We ran DFT-r2SCAN on C14 Ti₂Ni₃Si and found that its log moment slope with log volume is 2.01 and its hydrostatic bulk modulus is 197 GPa.
When MgV2Ir3Sb3 (Cc) is calculated with DFT-r2SCAN, the mean Bader charge (Mg) is 1.63 e, the mean Bader charge (V) is 1.25 e, the mean Bader charge (Ir) is -1.58 e and the mean Bader charge (Sb) is 0.20 e.
We ran r2SCAN+rVV10 on CsGaZrBr6 (P-31c) and found that its distance to the next valence band is 0.00 eV.
When Hf2 Ir1 Si2 (Immm) is calculated with DFT-r2SCAN, the states at the Fermi level is 0.52 per eV per atom.
When Ag4 Sc1 Zr1 (P4/mmm) is calculated with DFT-r2SCAN, the states at the Fermi level is 0.30 per eV per atom.
We ran DFT-r2SCAN on Al14 Ga1 Si1 (Amm2) and found that its mean Bader basin volume (Ga) is 18.9 Å³, its mean Bader basin volume (Al) is 15.2 Å³ and its mean Bader basin volume (Si) is 22.3 Å³.
When RbTl3Ce2Se6 (C2/m) is calculated with r2SCAN+rVV10, the field gradient Vzz (Rb) is 5.03 ×10²¹ V/m², the field gradient's asymmetry (Rb) is 0.98, the quadrupole coupling size (Rb) is 16.2 MHz and the highest NQR line (Rb) is 9.35 MHz.
We ran r2SCAN+U on Br6 Cs2 Ga1 Np1 (C2/m) and found that its electrons per atom (filled shells, Np 5f) is 4.2, its band centre from the valence band top (filled shells, Np 5f) is -0.55 eV, its electrons per atom (filled shells, Br 4p) is 5.5 and its band centre from the valence band top (filled shells, Br 4p) is -2.65 eV.
We ran DFT-r2SCAN on B1 C1 Fe1 Hf1 (P4/nmm) and found that its log moment slope with log volume is 1.52 and its hydrostatic bulk modulus is 228 GPa.
We ran r2SCAN+rVV10 on Cd1 H6 N2 S1 (C2/c) and found that its volume is 10 Å³/atom.
We ran DFT-r2SCAN on N1 S4 Sc5 (I4/m) and found that its states at the Fermi level is 0.49 per eV per atom.
When Bi1 Cd2 O6 Tl1 (P2₁/c) is calculated with DFT-r2SCAN, the electrons per atom (filled shells, Tl 6s) is 0.8, the band centre from the valence band top (filled shells, Tl 6s) is -5.28 eV, the electrons per atom (filled shells, Tl 6p) is 0.8, the band centre from the valence band top (filled shells, Tl 6p) is -2.96 eV, the electrons per atom (filled shells, Bi 6s) is 1.0 and the band centre from the valence band top (filled shells, Bi 6s) is -8.64 eV.
We ran DFT-r2SCAN on Au6 Cu1 Zn2 (P4₂/mnm) and found that its plasma frequency is 7.47 eV, its rms Fermi velocity is 11.0 ×10⁵ m/s, its resistivity times mean free path is 10.2 ×10⁻¹⁶ Ω m², its lowest plasma frequency is 7.15 eV, its highest plasma frequency is 8.09 eV and its resistivity times mean free path along best axis is 9.03 ×10⁻¹⁶ Ω m².
When barium bismuth oxide (BaBiO₃) (R3) is calculated with r2SCAN shifted to the HSE06 gap, the onset of direct absorption at 1 per μm is 2.85 eV, the calculated onset above band gap is 0.09 eV, the onset of direct absorption at 10 per μm is 2.85 eV, the direct absorption at 589 nm is 0.00 per μm and the efficiency of an ideal solar cell 0.5 μm thick by direct absorption is 4.9 %.
We ran r2SCAN+rVV10 on Au2 Br1 Cs6 I3 (C2/m) and found that its electrons per atom (filled shells, Br 4p) is 5.8 and its band centre from the valence band top (filled shells, Br 4p) is -1.34 eV.
We ran r2SCAN+rVV10 on At4 K2 Te1 (I4/mmm) and found that its nearest neighbours (Te–At) is 3.07 Å and its nearest neighbours (K–At) is 3.74 Å.
When Pd1 Se1 Tl1 (C2/m) is calculated with r2SCAN+rVV10, the reflectance (450 nm) is 48 %, the reflectance (550 nm) is 49 %, the reflectance (633 nm) is 50 % and the reflectance (650 nm) is 50 %.
When Zr2TaFe (P4mm) is calculated with DFT-r2SCAN, the volume is 19 Å³/atom.
When Pd1 Y2 Zn1 (P4/mmm) is calculated with DFT-r2SCAN, the permittivity at 633 nm (ε1) is -2.6 and the permittivity at 633 nm (ε2) is 9.1.
We ran DFT-HSE06 on Bi1 Li2 Sb1 Te4 (P2/m) and found that its calculated least direct gap is 1.32 eV, its calculated band gap with spin-orbit coupling is 0.59 eV and its calculated least direct gap with spin-orbit coupling is 0.59 eV.
We ran DFT-r2SCAN on Al1 Pt6 Ta1 (P4/mmm) and found that its bulk modulus is 261 GPa.
When C1 Hf1 Te1 Zr1 (R3m) is calculated with DFT-r2SCAN, the unscreened plasma energy of free electrons is 2.58 eV, the least unscreened plasma energy over polarisations is 2.13 eV, the lowest plasmon is 19.17 eV, the sunlight absorbed by an opaque piece is 53 %, the daylight through a 10 nm film is 34 % and the width of hyperbolic range is 0.00 eV.
We ran DFT-r2SCAN on Cr2 S4 Zr1 (C2/m) and found that its elastic constant (C11) is 136 GPa, its elastic constant (C12) is 53.6 GPa, its elastic constant (C13) is 50.2 GPa, its elastic constant (C22) is 143 GPa, its elastic constant (C23) is 33.0 GPa and its elastic constant (C33) is 131 GPa.
We ran DFT-r2SCAN on Fe1 Hf1 Nb2 (Cmcm) and found that its shear modulus is 47.4 GPa, its Young's modulus is 129 GPa, its Poisson ratio is 0.36, its density is 10.1 g/cm³, its hydrostatic bulk modulus is 153 GPa and its universal anisotropy index is 1.8.